Relaxed structures from a DFT study of Ti(N(CH3)2)3Cp adsorbed on Si-terminated C54-TiSi2(111) precovered with 4.4 I per nm²

They can include metastable forms and reference structures, such as a clean host or a free molecule. Learned potentials proposed many of the starting structures, and made any amorphous part.

A slab (C11H23I8N3Si64Ti33), relaxed in rev-vdW-DF2 with the first 40 atoms held:
142
Lattice="13.9682 0 0 -5.9337 13.0041 0 0 0 30" pbc="T T F"
Si 10.981 0.555 6
Si 1.509 2.181 6
Si 6.006 3.806 6
Si 10.502 5.432 6
Si 1.03 7.057 6
Si 5.526 8.683 6
Si -3.946 10.308 6
Si 0.551 11.934 6
Si 8.08 1.548 6.934
Si -1.392 3.174 6.934
Si 3.104 4.799 6.934
Si 7.601 6.425 6.934
Si -1.871 8.05 6.934
Si 2.625 9.676 6.934
Si 7.122 11.301 6.934
Si -2.35 12.927 6.934
Ti 13.449 0.798 7.256
Ti 3.977 2.423 7.256
Ti 8.473 4.049 7.256
Ti -0.999 5.674 7.256
Ti 3.498 7.3 7.256
Ti 7.994 8.925 7.256
Ti -1.478 10.551 7.256
Ti 3.019 12.176 7.256
Ti 6.051 0.165 8.19
Ti 10.548 1.791 8.19
Ti 1.076 3.416 8.19
Ti 5.572 5.042 8.19
Ti 10.068 6.667 8.19
Ti 0.597 8.293 8.19
Ti 5.093 9.918 8.19
Ti -4.379 11.544 8.19
Si 1.948 1.04 8.512
Si 6.445 2.666 8.512
Si 10.941 4.291 8.512
Si 1.469 5.917 8.512
Si 5.965 7.542 8.512
Si -3.506 9.168 8.512
Si 0.99 10.793 8.512
Si 5.486 12.419 8.512
Si 8.475 0.468 9.434
Si 3.498 3.73 9.432
Si 7.993 5.345 9.439
Si -1.476 6.971 9.442
Si 3.021 8.596 9.444
Si 7.521 10.221 9.441
Si 12.992 2.094 9.454
Si -1.956 11.851 9.453
Si 4.321 1.325 9.738
Si 8.828 2.934 9.73
Si -0.644 4.56 9.742
Si 3.859 6.185 9.743
Si 8.349 7.81 9.737
Si -1.123 9.433 9.729
Si 3.375 11.064 9.733
Si 7.872 12.685 9.737
Si 10.918 0.684 10.529
Si 1.429 2.28 10.523
Si 5.921 3.917 10.52
Si 10.422 5.563 10.518
Si 0.959 7.176 10.522
Si 5.451 8.805 10.519
Si -4.031 10.43 10.512
Si 0.474 12.044 10.5
Ti 6.81 1.513 11.138
Ti 11.278 3.168 11.106
Ti 1.821 4.77 11.147
Ti 6.316 6.399 11.133
Ti -3.161 8.036 11.126
Ti 1.335 9.659 11.123
Ti 5.839 11.285 11.127
Ti -3.636 12.894 11.138
Ti 13.377 0.896 11.969
Ti 3.921 2.5 12.008
Ti 8.435 4.119 11.986
Ti -1.057 5.768 11.991
Ti 3.444 7.388 11.993
Ti 7.947 9.014 11.991
Ti -1.513 10.625 11.976
Ti 2.974 12.256 11.99
Si 9.273 1.762 12.185
Si -0.305 3.421 12.198
Si 4.268 5.035 12.224
Si 8.769 6.654 12.192
Si -0.705 8.276 12.184
Si 3.803 9.901 12.18
Si 8.277 11.554 12.213
Si 4.726 0.144 12.285
Si 11.07 0.275 12.896
Si 1.582 2.111 12.878
Si 6.1 3.637 12.886
Si 10.581 5.218 12.884
Si 1.107 6.836 12.887
Si 5.621 8.466 12.887
Si -3.852 10.147 12.876
Si 0.646 11.732 12.865
I 4.335 1.298 14.775
I 7.824 3.786 14.921
I -1.786 5.357 14.935
I 2.696 7.269 14.939
I -2.154 10.147 14.921
I 2.29 11.884 14.936
I 12.585 0.656 14.955
I 7.249 8.641 14.955
H 2.28 4.072 15.561
H 1.66 1.535 16.22
C 1.583 3.763 16.338
H 4.44 3.789 16.465
H 4.687 5.56 16.569
C 1.246 2.43 16.679
C 4.737 4.607 17.138
C 0.864 4.63 17.207
H 0.927 5.717 17.215
H 5.804 4.447 17.398
H -2.612 12.839 17.688
C 0.322 2.47 17.754
H 5.339 1.144 18.138
C 0.082 3.828 18.075
H -0.12 1.614 18.26
N 3.92 4.637 18.334
H 1.762 0.35 18.394
C 2.846 0.354 18.548
Ti 2.445 3.403 18.581
N 3.366 1.7 18.712
H 4.251 6.694 18.744
H -0.574 4.187 18.863
C 4.799 1.634 18.976
H 5.218 2.635 19.127
C 4.353 5.697 19.222
H -2.875 12.745 19.448
H 5.425 5.58 19.483
H 5.002 1.03 19.883
H 1.099 5.65 19.994
H 3.772 5.692 20.151
N 2.012 3.79 20.426
C 1.255 4.958 20.833
H 2.866 2.053 21.25
H 0.261 4.684 21.247
C 2.287 2.93 21.561
H 1.789 5.517 21.628
H 1.349 2.579 22.04
H 2.86 3.472 22.341
